LDA on r2SCAN+rVV10 geometries run on isolated ZnO(0001) slab of 7 cation planes built from the P6_3mc wurtzite phase, 2×2 cell, with 2 × (OH⁻ added on the positive face and H⁺ added on the negative face), doped with 1 Mg for Zn per 36 Å² cell, dopants in the outermost cation layer at the polarization's positive face (remark: not checked against measurements) finished: solution energy (taking up rock-salt MgO and giving off wurtzite ZnO) = -0.053 eV per Mg
one-shot HSE06 on r2SCAN+rVV10 orbitals and geometries run on β-Ga2O3(100) slab in vacuum (6 cation layers, bulk space group C2/m), indexed on a 12.2 × 3.0 × 5.8 Å cell, 2×1 cell, bare, doped with 2 Mg for Ga and 1 O vacancy per 35 Å² cell, dopants in the outermost cation layer (remark: not checked against measurements) finished: solution energy (taking up rock-salt MgO and giving off β-Ga2O3) = 0.600 eV per Mg
PBEsol on r2SCAN+rVV10 geometries run on freestanding HfO2 membrane with (100) faces and 6 cation layers, derived from the polar oIII polymorph (Pca2_1), polar axis c, 1×2 cell, bare, doped with 1 Mg for Hf and 1 O vacancy per 51 Å² cell, dopants in the middle layers (remark: not checked against measurements; the doped film is only metastable; includes a rearrangement of a face) finished: solution energy (taking up rock-salt MgO and giving off monoclinic HfO2) = 1.414 eV per Mg, magnitude of the change on doping in the vacuum-level step = 0.21 eV
r2SCAN+rVV10 run on a free-standing (-111) film of 6 cation layers cut from monoclinic (P21/c) ZrO2, bare, doped with 1 Mg for Zr and 1 O vacancy per 44 Å² cell, dopants in the outermost cation layer (remark: not checked against measurements) finished: solution energy (taking up rock-salt MgO and giving off monoclinic ZrO2) = 0.391 eV per Mg, change on doping in the vacuum-level step (face near the dopants minus far face) = -0.24 eV